Simulation summary

With optB88-vdW//rev-vdW-DF2, we obtain for Si₃H₈* → SiH₃SiH₂* + SiH₃* on tetragonal MoSi₂(112) (Si-terminated) with 14.5 F/nm² preadsorbed (1.24 nm² cell) (remark: the same calculation in rev-vdW-DF2 missed its lab check on clean surfaces' barriers; the layer has a lower arrangement that the search missed; the surface itself rearranges; counts from the reactant's rearranged layer; may include a further rebuilding of the surface; no saddle, and the path may rise further) an energy of the proposed path's top relative to the gas-phase reactant of 1.75 eV. Calculations on the reaction TaCl5* → TaCl4* + Cl* on Al-terminated Al3Ta(110) precovered with 17.2 Al per nm² (1.4 nm² cell) with r²SCAN+rVV10//rev-vdW-DF2 (remark: the same calculation in rev-vdW-DF2 missed its lab check on clean surfaces' barriers; no saddle was found on the path) yield an energy of the proposed path's top relative to the gas-phase reactant of -0.93 eV and an energy of the proposed path's top less that on the clean surface, both relative to the gas of 1.28 eV. With rev-vdW-DF2, we obtain for the reaction RuF₅* → RuF₄* + F* on Ru/Si-terminated CsCl-type RuSi(110) precovered with 14.4 Si per nm² (0.97 nm² cell) (remark: this method missed its lab check on clean surfaces' barriers; no saddle was found on the path; further bonds break past the saddle) an energy of the proposed path's top relative to the gas-phase reactant of -5.27 eV. With RPBE//rev-vdW-DF2, we obtain for the reaction Zn(C2H5)2* → Zn(C2H5)* + C2H5* on Co(0001) (remark: it probably has a faster way to split; no saddle, as the path falls straight to the products; a reactant or product has no intact minimum) an energy of the proposed path's top relative to the gas-phase reactant of 0.77 eV. With optB88-vdW//rev-vdW-DF2, we obtain for the reaction CoCp(CO)2* → CoCp(CO)* + CO* on Co/Si-terminated CoSi(100) precovered with 20.5 Co per nm² (1.56 nm² cell) (remark: the same calculation in rev-vdW-DF2 missed its lab check on clean surfaces' barriers; no saddle was found on the path) an energy of the proposed path's top relative to the gas-phase reactant of -3.08 eV. With optB88-vdW//rev-vdW-DF2, we obtain for the reaction AlH(CH3)2* → AlH(CH3)* + CH3* on Al/Co-terminated CoAl(110) precovered with 17.6 Co per nm² (0.91 nm² cell) (remark: the same calculation in rev-vdW-DF2 missed its lab check on clean surfaces' barriers; a lower path, on which other bonds change too, may exist; no saddle, as the path falls straight to the products; a reactant or product has no intact minimum; further bonds break past the saddle) an energy of the proposed path's top relative to the gas-phase reactant of -1.43 eV. With rev-vdW-DF2, we obtain for the reaction Zn(C2H5)Cl* → Zn(C2H5)* + Cl* on Ni(111) (remark: this method missed its lab check; no saddle, as the path falls straight to the products; a reactant or product has no intact minimum) an energy of the proposed path's top relative to the gas-phase reactant of -1.53 eV. Calculations on bond scission in SiI₃CH₃* yielding SiI₂CH₃* + I* on Si-terminated HfSi(210) (axes chosen so that b < c < a) with optB88-vdW//rev-vdW-DF2 (remark: the same calculation in rev-vdW-DF2 missed its lab check; it probably has a faster way to split; no saddle was found on the path; the top lies below the separated reactants or products) yield an energy of the proposed path's top relative to the gas-phase reactant of -2.55 eV. With RPBE//rev-vdW-DF2, we obtain for the decomposition of surface-bound IrCl(CO)₃ to surface-bound Ir(CO)₃ and Cl on Ir(111) with 5.8 coadsorbed CH₃ per nm² (1.03 nm² cell) (remark: no saddle, as the path falls straight to the products) an energy of the proposed path's top relative to the gas-phase reactant of 0.45 eV.